{"compound": "bixbyite-In2O3(001)/a-Al2O3 heterostructure", "system": "In atom (bonded to 5 O at 2.06 to 2.22 Å and 1 Cl at 2.45 Å; bonded to the added Cl; 4.0 Å into the bixbyite In2O3 from the interface) at an O vacancy with added Cl (charge +1; 2.5 Å into the bixbyite In2O3 from the interface) in a stack", "method": "HSE06 ΔSCF", "remark": "atoms' shifts narrowly missed their lab check; one small model of the interface; includes a wider rearrangement of the stack", "core-level In 3d binding-energy shift (relative to the mean line inside the bixbyite In2O3 without the defect) [eV]": 0.56}
{"compound": "amorphous In-Ga-O with In:Ga = 3:1", "system": "In atom (with a share of the trapped electrons; neighbours O at 2.11, 2.11, 2.26 and 2.42 Å; nearest metal Ga at 2.74 Å; 1.66 Å from the defect) at an O vacancy with one H 3.6 Å away (charge -1; as H on metal; the missing O was bonded to 3 In and 1 Ga; the metals nearest to the vacant site are Ga at 1.3 Å, In at 1.7 Å, In at 2.6 Å, In at 2.6 Å and In at 3.7 Å)", "method": "LAK ΔSCF on r2SCAN geometries", "remark": "not checked against measurements; a learned potential made the glass; metals trap two of the electrons, and in HSE06 such forms are almost never as stable as charge +1; without the cell's charged background, about 0.2 eV higher per unit of positive charge", "XPS chemical shift ΔEb of the In 3d level relative to its mean in the defect-free film [eV]": -0.65}
{"compound": "amorphous mixed oxide of indium, gallium and zinc in the atomic proportions 4:1:1", "system": "In atom (with a share of the trapped electrons; neighbours O at 2.16, 2.18, 2.30 and 2.50 Å; nearest metal Ga at 2.78 Å; 3.07 Å from the defect) at an O vacancy holding one H (charge -1; as H on metal; the missing O was bonded to 3 In; nearest metals In at 2.0 Å, In at 2.1 Å, In at 2.3 Å, In at 3.1 Å and In at 3.3 Å)", "method": "r2SCAN ΔSCF", "remark": "not checked against measurements; a learned potential made the glass; metals trap two of the electrons, and in HSE06 such forms are almost never as stable as charge +1; includes a lasting rearrangement of the glass; without the cell's charged background, about 0.2 eV higher per unit of positive charge", "XPS chemical shift ΔEb of the In 3d level relative to its mean in the defect-free film [eV]": -0.02}
{"compound": "amorphous In-Ga oxide (In:Ga = 2:1)", "system": "In atom (with a share of the trapped electrons; neighbours O at 2.18, 2.24, 2.25 and 2.36 Å; nearest metal In at 3.08 Å; 1.6 Å from the defect) at an O vacancy holding one H (charge -1; as H on metal; the missing O was bonded to 2 In and 2 Ga; nearest metals In at 1.6 Å, In at 2.0 Å, Ga at 2.2 Å, Ga at 3.0 Å and Ga at 3.3 Å)", "method": "r2SCAN ΔSCF", "remark": "not checked against measurements; a learned potential made the glass; it may ionize in a larger cell; metals trap two of the electrons, and in HSE06 such forms are almost never as stable as charge +1; includes a lasting rearrangement of the glass; without the cell's charged background, about 0.2 eV higher per unit of positive charge", "XPS chemical shift ΔEb of the In 3d level relative to its mean in the defect-free film [eV]": -0.74}
{"compound": "atomistic model 2 of the all-amorphous SiO2-on-InGaZnO4 stack", "system": "In atom (bonded to 5 O at 2.04 to 2.44 Å and 1 F at 2.30 Å; bonded to the added F; 1.3 Å into the amorphous InGaZnO4 from the interface) at an O vacancy with added F (charge +1; 0.5 Å into the amorphous SiO2 from the interface) in a stack", "method": "r2SCAN ΔSCF on HSE06 geometries", "remark": "atoms' shifts narrowly missed their lab check; one small model of the interface; includes a wider rearrangement of the stack", "In 3d XPS peak shift toward higher binding energy from the average position inside the amorphous InGaZnO4 before the defect is introduced [eV]": 0.91}
{"compound": "amorphous In-Ga oxide (In:Ga = 1:1)", "system": "In atom (neighbours O at 2.03, 2.04, 2.06 and 2.11 Å; nearest metal In at 3.24 Å; 2.44 Å from the defect) at an O vacancy (charge +2; the missing O was bonded to 1 In and 2 Ga; nearest metals In at 2.4 Å, Ga at 2.9 Å, In at 3.3 Å, Ga at 3.4 Å and Ga at 3.5 Å)", "method": "LAK ΔSCF on r2SCAN geometries", "remark": "not checked against measurements; a learned potential made the glass; includes a lasting rearrangement of the glass; without the cell's charged background, about 0.2 eV higher per unit of positive charge", "XPS chemical shift ΔEb of the In 3d level relative to its mean in the defect-free film [eV]": 0.25}
{"compound": "amorphous mixed oxide of indium, gallium and zinc in the atomic proportions 3:1:2", "system": "In atom (neighbours O at 2.14, 2.23, 2.24, 2.24 and 2.42 Å; H at 1.81 Å; nearest metal Zn at 3.01 Å; 1.8 Å from the defect) at an O vacancy with one H 2.1 Å away (charge -1; as H on metal; the missing O was bonded to 3 In; the metals nearest to the vacant site are In at 1.8 Å, In at 2.1 Å, In at 2.5 Å, In at 3.7 Å and In at 3.7 Å)", "method": "HSE06 ΔSCF on r2SCAN geometries", "remark": "not checked against measurements; a learned potential made the glass; the structure isn't a minimum in HSE06; it may ionize in a larger cell; metals trap two of the electrons, and in HSE06 such forms are almost never as stable as charge +1; without the cell's charged background, about 0.2 eV higher per unit of positive charge", "XPS chemical shift ΔEb of the In 3d level relative to its mean in the defect-free film [eV]": -0.20}
{"compound": "amorphous In-Ga-Zn oxide (In:Ga:Zn = 3:2:1)", "system": "In atom (neighbours O at 2.09, 2.12, 2.13, 2.20 and 2.23 Å; nearest metal Ga at 3.27 Å), defect-free, quenched sample 6", "method": "LAK ΔSCF on r2SCAN geometries", "remark": "not checked against measurements; a learned potential made the glass", "XPS chemical shift ΔEb of the In 3d level relative to its mean in the defect-free film [eV]": 0.22}
{"compound": "amorphous In-Zn-O with In:Zn = 2:1", "system": "In atom (with a share of the trapped electrons; neighbours O at 2.09, 2.20, 2.20 and 2.46 Å; nearest metal In at 3.13 Å; 1.71 Å from the defect) at an O vacancy (charge 0; the missing O was bonded to 3 In and 1 Zn; nearest metals In at 1.7 Å, In at 2.2 Å, Zn at 2.3 Å, In at 2.7 Å and Zn at 3.4 Å)", "method": "HSE06 ΔSCF on r2SCAN geometries", "remark": "not checked against measurements; a learned potential made the glass; it may ionize in a larger cell", "XPS chemical shift ΔEb of the In 3d level relative to its mean in the defect-free film [eV]": -0.78}
{"compound": "amorphous In-Zn-O with In:Zn = 1:3", "system": "In atom (with a share of the trapped electrons; neighbours O at 2.11, 2.22 and 2.27 Å; nearest metal Zn at 2.72 Å; 1.88 Å from the defect) at an O vacancy holding one H (charge -1; as H on metal; the missing O was bonded to 3 In and 1 Zn; nearest metals Zn at 1.8 Å, In at 1.9 Å, Zn at 2.0 Å, In at 2.8 Å and In at 3.7 Å)", "method": "HSE06 ΔSCF on r2SCAN geometries", "remark": "not checked against measurements; a learned potential made the glass; it may ionize in a larger cell; metals trap two of the electrons, and in HSE06 such forms are almost never as stable as charge +1; includes a lasting rearrangement of the glass; without the cell's charged background, about 0.2 eV higher per unit of positive charge", "XPS chemical shift ΔEb of the In 3d level relative to its mean in the defect-free film [eV]": -0.05}
{"compound": "amorphous In-Ga oxide (In:Ga = 1:2)", "system": "In atom (with a share of the trapped electrons; neighbours O at 2.11, 2.13, 2.15, 2.56 and 2.64 Å; nearest metal Ga at 2.71 Å; 1.66 Å from the defect) at an O vacancy (charge 0; the missing O was bonded to 1 In and 2 Ga; nearest metals Ga at 1.6 Å, In at 1.7 Å, Ga at 1.9 Å, Ga at 3.0 Å and Ga at 3.4 Å)", "method": "LAK ΔSCF on r2SCAN geometries", "remark": "not checked against measurements; a learned potential made the glass", "XPS chemical shift ΔEb of the In 3d level relative to its mean in the defect-free film [eV]": -0.03}
{"compound": "amorphous In-Zn-O with In:Zn = 1:1", "system": "In atom (neighbours O at 2.12, 2.15, 2.15, 2.17 and 2.19 Å; nearest metal Zn at 3.26 Å), non-defective cell, melt-quench realization 7", "method": "HSE06 ΔSCF on r2SCAN geometries", "remark": "not checked against measurements; a learned potential made the glass", "XPS chemical shift ΔEb of the In 3d level relative to its mean in the defect-free film [eV]": -0.15}